[HSE06] HfTaAl4 (space group F-43m), on the lattice of HfZrAl4: density of states within about 0.2 eV of the Fermi level = 0.413 states/eV per atom
[r2SCAN+SOC] Al₂CuPtTi₂ (space group P-6m2): density of states within about 0.2 eV of the Fermi level = 0.811 states/eV per atom
[r2SCAN+SOC] VPd2Pt (space group P4/mmm), -0.8% biaxial strain in the (100) plane: density of states within about 0.2 eV of the Fermi level = 0.858 states/eV per atom, largest spin moment on one atom = 1.652 μB, largest orbital moment on one atom, in size = 0.069 μB
[HSE06] Pt₂Ge (space group P-62m), with the lattice vectors of Ni₂Ge: density of states within about 0.2 eV of the Fermi level = 0.142 states/eV per atom
[AM05+SOC] Co2PdAl3 (space group P4/mmm): density of states within about 0.2 eV of the Fermi level = 0.381 states/eV per atom
[r2SCAN+rVV10] MnAu2Ga (space group Fm-3m), -1.2% uniaxial strain along [110]: density of states within about 0.2 eV of the Fermi level = 0.357 states/eV per atom, mean Fermi velocity = 9.344 10⁵ m/s, spin polarisation near the Fermi level = -21.90 %, largest spin moment on one atom = 4.202 μB
[r2SCAN] Pd₃Ti₂Mg (space group P4/mmm), with the lattice vectors of MgSc₂Pd₃: density of states within about 0.2 eV of the Fermi level = 0.902 states/eV per atom, spin polarisation near the Fermi level = 23.09 %, largest spin moment on one atom = 0.580 μB
[BEEF-vdW] MoZr₅ (space group C2/m): density of states within about 0.2 eV of the Fermi level = 1.362 states/eV per atom
[r2SCAN] Mn3Pb (space group P63/mmc): density of states within about 0.2 eV of the Fermi level = 0.680 states/eV per atom, spin polarisation near the Fermi level = -57.68 %, largest spin moment on one atom = 4.060 μB
[HSE06] InY₃O (space group Pm-3m): density of states within about 0.2 eV of the Fermi level = 0.525 states/eV per atom, shear modulus (Hill average) = 49.01 GPa, Young's modulus (Hill average) = 123.5 GPa, elastic constant C11 = 144.2 GPa, elastic constant C12 = 56.31 GPa, elastic constant C44 = 52.72 GPa
[LDA] Ag2CuSiTe4 (space group I-42m), +1% uniaxial strain along [001]: density of states within about 0.2 eV of the Fermi level = 0.490 states/eV per atom
[rev-vdW-DF2] VTi₃C₃N (space group R3m): density of states within about 0.2 eV of the Fermi level = 0.347 states/eV per atom
[LAK] Ti₂ZrO (space group Cmmm): density of states within about 0.2 eV of the Fermi level = 0.534 states/eV per atom, mean Fermi velocity = 3.271 10⁵ m/s
[vdW-DF-C09] AlTiIrNb (space group F-43m) (remark: not the ground state): density of states within about 0.2 eV of the Fermi level = 1.169 states/eV per atom, mean Fermi velocity = 2.552 10⁵ m/s, spin polarisation near the Fermi level = 2.53 %, largest spin moment on one atom = 1.028 μB
[r2SCAN] Pd₂SrGe₂ (space group I4/mmm): density of states within about 0.2 eV of the Fermi level = 0.521 states/eV per atom, Drude plasma energy (mean over directions) = 5.434 eV, Drude plasma energy (in the basal plane) = 5.358 eV, Drude plasma energy (along c) = 5.584 eV, resistivity times mean free path, ρλ (mean over directions) = 11.33 10⁻¹⁶ Ω m², resistivity times mean free path, ρλ (in the basal plane) = 10.87 10⁻¹⁶ Ω m²
[r2SCAN] La₂Y₂PSbBi₂ (space group P2/m), -1.2% (100) biaxial strain: density of states within about 0.2 eV of the Fermi level = 0.115 states/eV per atom, energy relative to the unstrained cell = 2.926 meV/atom, mean in-plane stress, positive in tension = -1.242 GPa
[r2SCAN+rVV10] Pt₂ZrS₂Te₄ (space group P3m1), biaxially strained by +2.25% in the (0001) plane, cell otherwise fixed: density of states within about 0.2 eV of the Fermi level = 0.430 states/eV per atom, energy relative to the unstrained cell = 12.10 meV/atom, mean in-plane stress, positive in tension = 3.408 GPa
[PBEsol] YCuAl (space group C2/m), on the lattice of YCuZn: density of states within about 0.2 eV of the Fermi level = 0.640 states/eV per atom, Drude plasma energy (mean over directions) = 4.110 eV, resistivity times mean free path, ρλ (mean over directions) = 12.68 10⁻¹⁶ Ω m²
[rMS-RPBEl] RuPt3Ni2 (space group P3m1), on the lattice of RuCo3Ni2: density of states within about 0.2 eV of the Fermi level = 1.000 states/eV per atom, spin polarisation near the Fermi level = -24.84 %, largest spin moment on one atom = 0.787 μB
[MS2] Cr3Ge (space group Pm-3n), -1% biaxial strain in the (001) plane: density of states within about 0.2 eV of the Fermi level = 0.721 states/eV per atom, energy relative to the unstrained cell = 4.039 meV/atom, mean in-plane stress, positive in tension = -5.755 GPa
[r2SCAN+rVV10] Pt₃RhCa₂ (space group R-3m), [1-100], [0001] shear strain component = +6.75%: density of states within about 0.2 eV of the Fermi level = 0.399 states/eV per atom
[HSE06] ZnLa2 (space group C2/c): density of states within about 0.2 eV of the Fermi level = 0.944 states/eV per atom
[PBEsol] Ti₂Hf₂C₃ (space group I4/mmm): density of states within about 0.2 eV of the Fermi level = 0.437 states/eV per atom, shear modulus (Hill average) = 137.7 GPa, Young's modulus (Hill average) = 338.0 GPa, elastic constant C11 = 455.3 GPa, elastic constant C12 = 87.09 GPa, elastic constant C13 = 100.5 GPa
[r2SCAN] RuTiK₂O₆ (space group Amm2): density of states within about 0.2 eV of the Fermi level = 0.235 states/eV per atom
[HSE06] TaIrRhZn (space group I-4m2): density of states within about 0.2 eV of the Fermi level = 0.226 states/eV per atom, mean Fermi velocity = 8.646 10⁵ m/s, shear modulus (Hill average) = 109.8 GPa, Young's modulus (Hill average) = 288.6 GPa, elastic constant C11 = 344.1 GPa, elastic constant C12 = 196.9 GPa
[SCAN] MoWHfTa (space group F-43m): density of states within about 0.2 eV of the Fermi level = 1.147 states/eV per atom, mean Fermi velocity = 5.485 10⁵ m/s
[r2SCAN+SOC] Hf2Ta2CN (space group Cmmm): density of states within about 0.2 eV of the Fermi level = 0.395 states/eV per atom
[LDA] Sn₄HgS₅ (space group R-3m), with the lattice vectors of PbSn₄S₅: density of states within about 0.2 eV of the Fermi level = 0.081 states/eV per atom
[HSE06] AlAu₂Mg (space group P4/mmm): density of states within about 0.2 eV of the Fermi level = 0.227 states/eV per atom, mean Fermi velocity = 12.07 10⁵ m/s
[r2SCAN] NiRh₂InC (space group P4/mmm), with the lattice vectors of MgRh₂NiC: density of states within about 0.2 eV of the Fermi level = 0.676 states/eV per atom, largest spin moment on one atom = 0.000 μB
[optB88-vdW] InZrMg₂ (space group P4/mmm): density of states within about 0.2 eV of the Fermi level = 0.711 states/eV per atom
[PBEsol] MgZr₂ScN (space group P4/mmm): density of states within about 0.2 eV of the Fermi level = 0.479 states/eV per atom, shear modulus (Hill average) = 81.63 GPa, Young's modulus (Hill average) = 200.3 GPa, elastic constant C11 = 256.2 GPa, elastic constant C12 = 73.85 GPa, elastic constant C13 = 61.21 GPa